First-principles data

Formula  Symmetry  System  Functional  Remark  Surface energy [J/m²]
thallium metaphosphate (TlPO3)  P21/c  (0 0 1) surface, 6.0 Å film  r2SCAN+rVV10  doubtful: it includes the strain energy of another functional's geometry  0.28
TiVAl2  P4/mmm  (1 1 0) surface, 9.6 Å film  HSEsol  doubtful: it includes the strain energy of another functional's geometry  2.02
strontium peroxide (SrO2)  Cmcm  (1 0 0) surface, 12.9 Å film  GGA-PBEsol  -  0.41
Pd3Ni2  C2/c  (1 1 0) surface, 8.2 Å film  SevenNet-l3i5 (machine-learned potential)  -  1.56
Pd4Te  P-421c  (101) surface, 7.9 Å film  MACE-MPA-0 (machine-learned potential)  -  0.93
RhGaO4  I41md  (1 1 0) surface, 11.2 Å film  DFT-LDA  doubtful: it includes the strain energy of another functional's geometry  1.67
ZrTiPt2Si2  Pmc21  (0 1 0) surface, 22.3 Å film  HSE  doubtful: it includes the strain energy of another functional's geometry  2.55
YAl3O6  C2/c  (100) surface, 9.6 Å film  r2SCAN+D3(BJ)-ATM  -  2.29
IrNi4  I4/m  (1 0 0) surface, 8.4 Å film  GGA-PBEsol  -  2.95
Ca2ZnO3  Cmc21  (1 1 0) surface, 11.2 Å film  DFT-LDA  doubtful: it includes the strain energy of another functional's geometry  1.40
ScGeSe  P4/nmm  (1 0 0) surface, 7.3 Å film  N12  doubtful: it includes the strain energy of another functional's geometry  0.92
SrGa2Al  Pnma  (0 0 1) surface, 11.4 Å film  r²SCAN  -  0.86
Ti5GeSb2  I4/mcm  (1 0 1) surface, 11.5 Å film  GGA-PBEsol  -  1.69
Zr2Ru3PdSi3  Amm2  (1 1 0) surface, 7.1 Å film  WC  doubtful: it includes the strain energy of another functional's geometry  2.31
In3Al2N2P3  Imm2  (0 1 0) surface, 5.8 Å film  HSE  -  1.04
K2Hg2AsSb  P3m1  (11-20) surface, 9.3 Å film  HSE  doubtful: it includes the strain energy of another functional's geometry  0.27